Simulation summary

With vdW-DF3-opt1, we obtain for Ca2SSe2Sr (Immm, #71) (-3.6% biaxial strain in the (001) plane) a computed band gap Eg of 1.65 eV.
With MACE-MPA-0 (machine-learned potential), we obtain for Bi2CsNa3Rb2 (R-3m, #166) a compression modulus of 12 GPa.
Calculations on Pd5Si4Ti (P4/mmm, #123) with MACE-MPA-0 (machine-learned potential) yield a formation enthalpy of -0.38 eV/atom.
Calculations on Y3AgZn2 (P4/mmm) with DFT (r2SCAN) yield a phonon-limited in-plane resistivity ρab at 300 K of 42.91 μΩ-cm, a 300 K lattice-scattering resistivity along c of 58.04 μΩ-cm, a λe-ph of 0.488 and an electron mean free path at 300 K of 3.447 nm.
With optPBE-vdW, we obtain for Ta2Zr2GeSi (P4mm) (on the lattice of Ta2V2GeSi) a computed band gap Eg of 0.00 eV.
Calculations on Al5Cu4Rh (P4/m, #83) with PET-OMAD-S (machine-learned potential) (remark: doubtful: it relaxed to a cell whose proportions differ from the given one's by over 8%) yield a cell volume per atom of 13.0 Å3/atom.
Calculations on ordered Mg0.5Zn0.5Zr (P4/mmm, #123) with DFT (r2SCAN) (remark: doubtful) yield an average electron speed at the Fermi level of 3.535 10⁵ m/s.
Calculations on V2Sn3S7Se3 (P3m1) with HSE06+D3(BJ) yield a formation enthalpy of -0.69 eV/atom.
With MACE-MPA-0 (machine-learned potential), we obtain for AlMg2Ru (P63/mmc, #194) (remark: without LO-TO splitting) a maximum zone-center phonon frequency (no LO-TO splitting) of 319 1/cm.
With PBEsol+D3(BJ), we obtain for Cl2INa (P63/mmc, #194) a cell volume per atom of 29.5 Å3/atom.
With DFT (r2SCAN), we obtain for O8Si3W (Immm, #71) a crystal density of 6.303 g cm⁻³, a mean nearest-neighbour (NN) spacing of 1.797 Å, a unit-cell edge length a of 5.704 Å, a lattice parameter b of 5.945 Å, a lattice parameter c of 6.155 Å and an average nearest-neighbor distance at the 6-coordinate Si site of 1.812 Å.
Calculations on Pb7Sn3 (C2/m, #12) (+2% biaxial strain in the (001) plane) with DFT-PBEsol yield a lowest zone-centre optic mode frequency (negative when imaginary) of 22.16 1/cm.